1. gas-phase addition of HF to RuOF4 to form Ru(OH)F5: transition-state theory with Eckart tunneling on ωB97M-V//ωB97X-D3(BJ) (remark: not checked against measurements; spin-contaminated; needs a change of spin, so may be far slower; another path, which needs no crossing of spins, may set the rate; may be far slower at low pressure) log10 reaction probability per collision (100 °C, triplet channel, high-pressure limit) -20.5, log10 reaction probability per collision (200 °C, triplet channel, high-pressure limit) -16.8, log10 reaction probability per collision (300 °C, triplet channel, high-pressure limit) -14.4, log10 reaction probability per collision (400 °C, triplet channel, high-pressure limit) -12.6
2. gas-phase oxidative addition of CH3OH to Ir(Me-amd)(CO)2 to give IrH(Me-amd)(CH3O)(CO)2, Me-amd: N,N'-dimethylacetamidinate: transition-state theory with Eckart tunneling on ωB97M-V//ωB97X-D3(BJ) (remark: this method missed its lab check on rates; may be far slower at low pressure) high-pressure-limit log₁₀(reaction efficiency per collision) at 100 °C -26.5, high-pressure-limit log₁₀(reaction efficiency per collision) at 200 °C -22.2, high-pressure-limit log₁₀(reaction efficiency per collision) at 300 °C -19.3, high-pressure-limit log₁₀(reaction efficiency per collision) at 400 °C -17.2
3. the gas-phase ligand exchange Mo(CH2CHCH2)Cp(CO)2 + TiCl4 → MoCpCl(CO)2 + Ti(CH2CHCH2)Cl3: transition-state theory with Eckart tunneling on ωB97M-V//ωB97X-D3(BJ) (remark: not checked against measurements) high-pressure-limit log₁₀(reaction efficiency per collision) at 100 °C -24.3, high-pressure-limit log₁₀(reaction efficiency per collision) at 200 °C -20.5, high-pressure-limit log₁₀(reaction efficiency per collision) at 300 °C -18.0, high-pressure-limit log₁₀(reaction efficiency per collision) at 400 °C -16.2
4. reaction BBr3(g) + SiH2Cl2(g) → BBr2SiHCl2(g) + HBr(g): transition-state theory with Eckart tunneling on ωB97M-V//ωB97X-D3(BJ) (remark: not checked against measurements) high-pressure-limit log₁₀(reaction efficiency per collision) at 100 °C -26.8, high-pressure-limit log₁₀(reaction efficiency per collision) at 200 °C -22.3, high-pressure-limit log₁₀(reaction efficiency per collision) at 300 °C -19.3, high-pressure-limit log₁₀(reaction efficiency per collision) at 400 °C -17.2
5. the gas-phase ligand exchange SiH2Br2 + BH3 → SiH3Br + BH2Br: transition-state theory with Eckart tunneling on ωB97M-V//ωB97X-D3(BJ) (remark: not checked against measurements) high-pressure-limit log₁₀(reaction efficiency per collision) at 100 °C -10.7, high-pressure-limit log₁₀(reaction efficiency per collision) at 200 °C -9.3, high-pressure-limit log₁₀(reaction efficiency per collision) at 300 °C -8.5, high-pressure-limit log₁₀(reaction efficiency per collision) at 400 °C -7.8